{"formula": "ZrSi2", "sg": "Cmcm", "case": "Al substituting for Zr (AlZr)", "xc": "PBEsol on r2SCAN geometries", "remark": "not checked against measurements", "solution energy (against bulk Al and bulk Zr) [eV]": 3.92}
{"formula": "hydroxylated wurtzite ZnO(0001), with 5.6 bridging OH per nm²", "case": "C atom (in C2H5OZn; bonded to 2 H, O and C) of the adsorbed product of the step O-ZnEt* + H2O2 → O-Zn(OEt)* + H2O (earlier: ZnEt2 binds at O-H and loses Et as C2H6), coverage 0.92 per nm²", "xc": "r2SCAN ΔSCF on r2SCAN+rVV10 geometries", "remark": "not checked against measurements; the slab has an unscreened polarization field; the product may have lower forms", "core-level C 1s binding-energy shift (relative to C bonded to 3 H and C in gaseous ZnEt2) [eV]": -1.05, "initial-state part of the C 1s shift (relative to C bonded to 3 H and C in gaseous ZnEt2) [eV]": 0.36, "final-state (screening) part of the C 1s shift (relative to C bonded to 3 H and C in gaseous ZnEt2) [eV]": -1.41}
{"formula": "gaseous GeN", "case": "name: germanium mononitride", "xc": "binary-encounter-Bethe (BEB) theory on G0W0 levels//ωB97X-D3(BJ)", "remark": "this method missed its lab check", "peak total electron-impact ionization cross section [Å²]": 5.71}
{"formula": "aqueous cleavage of the Si-O bond of the silicon oxynitride cluster model Si(NH2)3-OSiH3 by HF with HCl", "case": "3 further explicit waters, etchant at 1 mol/L, its parts already together, an alternative to the lowest path found, associative path", "xc": "r2SCAN-D4/SMD//B3LYP-D4", "remark": "this method missed its lab check", "Gibbs energy barrier at 25 °C (largest rise from the reactants or any minimum reached first) [kJ/mol]": 98.9}
{"formula": "polar orthorhombic (Pca21) HfO2 with Mg on 3.12% of the cation sites and Mo on 3.12% of the cation sites", "case": "stress-free, one quasi-random Hf30MgMoO64 cell, uniform polarization reversal through the tetragonal structure", "xc": "DFT-r2SCAN", "remark": "the same calculation in r2SCAN+rVV10 missed its lab check; real films switch at far lower fields", "intrinsic coercive field from the path's steepest slope (forward) [MV/cm]": 12.6, "intrinsic coercive field from the path's steepest slope (backward) [MV/cm]": 15.4}
{"formula": "a-Sn-Zn-O (Sn:Zn = 1:2) containing an H_i defect", "case": "154-atom sample no. 4", "xc": "DD-PBE0 + transition-state theory with r2SCAN prefactors", "remark": "a learned potential made the glass; the activation energy is too high, to judge by measurements on In-Ga-Zn oxides", "activation energy of the defect's diffusivity (charge +1, 100 to 400 °C) [eV]": 0.99, "log10 of the diffusivity's Arrhenius prefactor in cm²/s (charge +1, 100 to 400 °C)": -2.3}
{"formula": "reaction Ti(CH3)(Cp)* → Ti(Cp)* + CH3* on Si/Ti-terminated C54-TiSi2(131) (axes a < b < c)", "xc": "harmonic transition-state theory on optB88-vdW//rev-vdW-DF2", "remark": "the same calculation in rev-vdW-DF2 missed its lab check on barriers", "log10 of the forward rate constant in s⁻¹ (200 °C)": 2.2, "log10 of the forward rate constant in s⁻¹ (300 °C)": 4.1, "log10 of the forward rate constant in s⁻¹ (400 °C)": 5.4, "log10 of the backward rate constant in s⁻¹ (300 °C, per site at unit coverages)": 9.7}
{"formula": "bare ZrN(100)", "case": "ordered monolayer of the carboxylic acid C13H26O2 (R-COOH → RCOO* + ½ H2, R = dodecyl), 4.77 molecules per nm², 1 per cell", "xc": "r2SCAN+rVV10 on rev-vdW-DF2 geometries", "remark": "this kind of calculation missed its lab check; such changes were mostly too negative", "change in work function on coating [eV]": 0.26}
{"formula": "cubic CdS", "sg": "F-43m", "case": "Ir substituting for Cd (IrCd), in the growth that favours it most, with chemical potentials relative to the elements of 0 eV for Ir and -0.73 eV for Cd", "xc": "r2SCAN with HSE06 band edges", "remark": "an unsure finite-size correction; not checked against measurements", "formation energy with Fermi level at valence band top (charge +3) [eV]": 0.81}
{"formula": "NH2O⁻ attack on Si(SiH3)F2-H (a cluster representing silicon) with Si–H cleavage in water", "case": "3 further explicit waters, etchant at 1 mol/L, associative path", "xc": "ωB97M-V/C-PCM//B3LYP-D4", "remark": "this method missed its lab check; in ωB97M-V/SMD it lies below a neighboring minimum, so is no barrier from that side", "Gibbs energy of the first transition state relative to the separated reactants (Si-O forms and H transfer, 25 °C) [kJ/mol]": 18.2}
{"formula": "adsorbate-free Cu(111)", "case": "O atom (bonded to C and P; one of 3 alike) of intact adsorbed PO(OMe)3, coverage 1.14 per nm²", "xc": "RPBE ΔSCF on r2SCAN+rVV10 geometries", "remark": "its lab check passed, but had no case like this; the hole is probably overscreened in this small cell; a charge-transfer final state, so the main line may lie higher", "core-level O 1s binding energy (from the Fermi level, calibrated to one measured line) [eV]": 534.22}
{"formula": "the gas-phase ligand exchange Cu(iPr-amd) + SiH(CH3)3 → CuH + Si(CH3)3(N(C(CH3)(NCH(CH3)2))(CH(CH3)2))", "case": "iPr-amd: N,N'-diisopropylacetamidinate", "xc": "transition-state theory with Eckart tunneling on ωB97M-V//ωB97X-D3(BJ)", "remark": "not checked against measurements", "log10 of the reaction probability per collision (100 °C, high-pressure limit)": -8.5, "log10 of the reaction probability per collision (200 °C, high-pressure limit)": -8.2, "log10 of the reaction probability per collision (300 °C, high-pressure limit)": -7.9, "log10 of the reaction probability per collision (400 °C, high-pressure limit)": -7.7}